Simulation summary

Within PBEsol on HSE06 geometries, the (F_i + Zn_Si) complex in Si (charge 0, spin 1/2, about Cs symmetry, nucleus: F with 1 Si at 1.65 Å and 1 Zn at 2.07 Å, part of the defect, 2.89 Å from the atom with the most spin) is found to have a Voronoi spin population of the atom of 0.013 electrons.
Within HSE06 ΔSCF on r²SCAN+rVV10 geometries, a C atom (bonded to O and 2 C) of intact adsorbed acetylacetone (enol) on hydroxylated m-HfO2(-111) with terminal and bridging OH coverages of 2.3 and 2.3 nm⁻² (surface concentration Γ = 0.76 nm⁻²) (remark: not checked against measurements; at best metastable, as a reacted form is lower; a bond of the surface opens) is found to have a shift in carbon 1s binding energy from that of carbon bonded to O and 2 C in gaseous acetylacetone at heavy-atom distances of 1.25, 1.43 and 1.50 Å of -1.81 eV.
the gas-phase dissociative ionization e⁻ + Hacac → CH3C(O)CHC(CH2)OH + H⁺ + 2 e⁻ (parent molecule: acetylacetone (enol)) was studied in r²SCAN-D4//ωB97X-D3(BJ), where its thermochemical threshold Eth(0 K) equals 17.28 eV.
An O atom (bonded to 4 In; to 3 In without the defect; 3.35 Å from the defect) at an O vacancy (charge 0; the missing O was bonded to 1 In, 1 Ga and 2 Zn; nearest metals Ga at 1.5 Å, In at 1.9 Å, Zn at 2.2 Å, Zn at 2.5 Å and In at 3.5 Å) in amorphous InGaZnO4 quenched at 270 K/ps was studied in LAK on r²SCAN geometries (remark: such values missed their lab check; a learned potential made the glass), where its ¹⁷O quadrupole coupling constant (C_Q) equals 2.84 MHz.
A Cl atom (bonded to 3 Ru of the surface; one of 2 alike) of reacted Cl2 (split into 2 × Cl (on Ru)) on clean Ru(0001) surface (surface concentration Γ = 0.99 nm⁻²) was studied in PBEsol ΔSCF on r²SCAN+rVV10 geometries (remark: other products may be lower), where its binding energy of the Cl 2p3/2 photoemission line (zero at the Fermi level, calibrated using one measured line) equals 198.96 eV.
CH3N(CH3)CH2CH on (010)-oriented NiSi with a mixed Ni/Si terminating layer (crystal axes chosen so that b < a < c) was studied in rev-vdW-DF2, where its shortest C–Si bond length between adsorbate and surface equals 1.96 angstrom, its shortest N–Ni bond length between adsorbate and surface equals 2.09 angstrom, its C-C bond length of the adsorbed species equals 1.53 angstrom and its largest C-N bond length inside the adsorbate equals 1.49 angstrom.
An ordered monolayer of the thiol C4H10S (R-SH → RS* + H*, R = butyl, H* on a surface anion) on bare rutile TiO2(110) was studied in r²SCAN+rVV10 on rev-vdW-DF2 geometries (remark: not checked against measurements; sensitive to the slab's thickness; a small difference, which magnifies errors; at one density or more, not every molecule is bonded to the surface; at one density or more, protons moved, so the layer isn't quite the equation's product), where its differential reaction energy per molecule from 3.49 to 5.23 molecules/nm² (negative = favorable) equals -0.2 eV.
dissociative electron attachment to gas-phase TaF(NH2) forming NH2⁻ and TaF was studied in B2GP-PLYP-D3(BJ)//ωB97X-D3(BJ) (remark: not checked against measurements; a ground state's spin is unsure; spin-contaminated), where its thermochemical threshold Eth(0 K) equals 3.92 eV.
Within DFT (r2SCAN), the Ir/O/Ir sandwich with fcc (111) leads and an O coverage of 3.5 atoms/nm² (layers listed bottom to top, parallel close-packed rows, the two electrodes aligned) (remark: an idealized interface) is found to have an average QTAIM (Bader) charge of the interlayer O atoms of -0.84 e and a min. O-Ir interatomic distance, d_min of 1.94 angstrom.
Pt(MeCp)Me3 adsorbed on hydroxylated monoclinic ZrO2(-111), with 4.5 bridging OH per nm² (molecular adsorption, coverage 0.75 nm⁻²) was studied in HSE06-D3//r²SCAN+rVV10 (remark: not checked against measurements), where its E_slab+ads − E_slab − E_ads,free equals -1.10 eV.
Within DFT (r2SCAN), the Si-rich antiphase boundary on (1 1 1) with displacement vector 1/2[1 0 0] in fluorite CoSi2 (remark: not checked against measurements) is found to have an antiphase domain boundary energy at the elemental silicon chemical potential of 0.551 J/m².
Within harmonic transition-state theory on rev-vdW-DF2, Br loss from TiBr2* to give TiBr* and Br* on Si-terminated C49-TiSi2(021) (a axis shortest, b axis longest) (remark: this method missed its lab check on barriers) is found to have a log10 kf(200 °C) in s⁻¹ of 9.4, a log10 kf(300 °C) in s⁻¹ of 9.9, a log10 kf(400 °C) in s⁻¹ of 10.3 and a log₁₀(k_−1/s⁻¹), reverse step, per site with θ = 1 for each reacting adsorbate, T = 300 °C of 7.3.
a vacant O site near the interface of SiO2 on both polar faces of GaN (GaN(000-1)/a-SiO2, N face, interface 2, 2.7 Å into a-SiO2, site coordinated by 2 Si) was studied in HISS (remark: one site in one model; not converged with the cell's size; the same calculation in HSE06 missed its lab check), where its effective correlation energy U for defect charge q = +1 equals -1.31 eV.
NiSi2 (Fm-3m) (Si excess of 0.2 at.%) was studied in r²SCAN + transition-state theory with r²SCAN vibrations (remark: this method missed its lab check on diffusion in compounds; which defect holds an off-stoichiometry is unsure; leaves out a mechanism that could be faster), where its -d ln D/d(1/kBT) at 300 °C, D being the net-transport (not tracer) diffusivity of Si equals 2.30 eV, its log₁₀ of the Si diffusivity for net mass transport (not the tracer diffusivity) in cm²/s at 100 °C equals -31.0, its log₁₀ of the Si diffusivity for net mass transport (not the tracer diffusivity) in cm²/s at 300 °C equals -20.2, its log₁₀ of the Si diffusivity for net mass transport (not the tracer diffusivity) in cm²/s at 400 °C equals -17.2, its diffusion prefactor D0 for net transport of silicon, not tracer equals 1 cm²/s and its activation volume for net-transport (non-tracer) diffusion of Si equals 0.79 atomic volumes.
Within r²SCAN with spin–orbit coupling, half-Heusler MgPdSb (F-43m) (cell and coordinates from the r²SCAN meta-GGA) is found to have a ρ₀ × λ, isotropic constant electron mean free path of 11.8 ×10⁻¹⁶ Ω m².
N out-diffusion at the Rh(111) surface (weakest-bound of 6 N adatoms per supercell (10.6 atoms/nm²), from its preferred site 2.15 to 4.3 Å below the surface to its preferred subsurface site in the top 2.15 Å, others still adsorbed) was studied in r²SCAN+rVV10 + harmonic transition-state theory on rescaled rev-vdW-DF2 geometries and vibrations (remark: not checked against measurements; the slab may have a lower magnetic state), where its base-10 logarithm of the rate constant in s⁻¹ at 200 °C equals 1.2, its base-10 logarithm of the rate constant in s⁻¹ at 300 °C equals 3.2 and its base-10 logarithm of the rate constant in s⁻¹ at 400 °C equals 4.6.
Within RPBE//rev-vdW-DF2, the surface reaction MoOCl4_ads → MoCl4_ads + O_ads on Mo(110) with 5.3 × 10¹⁴ cm⁻² of preadsorbed H (periodic surface cell of 1.12 square nanometres) (remark: the saddle has no imaginary mode on a rigid slab; the top lies below the separated reactants or products) is found to have an ETS − E(gas-phase reactant) of -3.63 eV and a coverage-induced shift of the transition-state energy from its clean-surface value, both relative to the gas phase of 0.13 eV.
an isolated pair of neutral Ge and Rb atoms (lowest electronic state found, head-on collision, by centre-of-mass energy) was studied in scalar-relativistic CCSD(T) (remark: not checked against measurements), where its closest-approach distance at 1000 eV equals 0.612 angstrom and its closest-approach distance at 3000 eV equals 0.4268 angstrom.
Interstitial Fe in wurtzite InN (P63mc) was studied in DFT (r2SCAN), where its dNN(Fe–N) at q = +3 equals 1.96 angstrom and its dNN(Fe–N) at q = +2 equals 1.95 angstrom.
One impact of a neutral 6.8 eV Xe atom on clean Pt(111) surface (target at 0 K, bombarded at 30° to the normal, line of incidence 0.68 and 1.95 Å from two Pt atoms in the top surface plane, depth zero at the highest host atom, negative on the vacuum side) was studied in r²SCAN molecular dynamics (remark: one trajectory, not a mean), where its depth of the incident particle at 1.3 fs equals -4.28 angstrom, its depth of the incident particle at 24 fs equals -3.65 angstrom, its depth of the incident particle at 44.4 fs equals -3.08 angstrom, its depth of the incident particle at 65 fs equals -2.52 angstrom, its depth of the incident particle at 87.3 fs equals -1.99 angstrom and its depth of the incident particle at 98 fs equals -1.84 angstrom.
a V_O–2F complex near the a-Al2O3/bixbyite In2O3(001) interface (1.9 Å into the a-Al2O3 from interface 1) was studied in hybrid DFT (HSE06) (remark: one site in one model), where its net spin moment, q = 0 equals 0.00 μB.
An O atom (bonded to 2 In and 1 Ga; 3.91 Å from the defect) at interstitial H (charge -1; as H on metal; nearest metals Ga at 1.5 Å, In at 1.9 Å, In at 3.1 Å, Ga at 3.2 Å and Ga at 3.2 Å) in amorphous In-Ga mixed oxide with a molar In-to-Ga ratio of 1:1 was studied in LAK on r²SCAN geometries (remark: such values missed their lab check; a learned potential made the glass; usually not the lowest form at this charge), where its ¹⁷O quadrupole coupling constant (C_Q) equals 5.23 MHz.
Within PBEsol with a finer k-mesh on r²SCAN+rVV10 geometries, a short-circuited Ta(111)/wurtzite AlN(0001)/Ta(111) capacitor (8-cation-layer monodomain film, abrupt interfaces, body-centered cubic tantalum strained to match) (remark: the same calculation in r2SCAN+rVV10 missed its lab check; an electrode reconstructed; includes any change in the interface's bonding) is found to have a Φn(P away from electrode) − Φn(P toward electrode) of -0.08 eV.
Y2ReC2 (Pnma) (r2SCAN structure, axes b < a < c) was studied in DFT-PBEsol, where its average Fermi velocity equals 3.31 ×10⁵ m/s.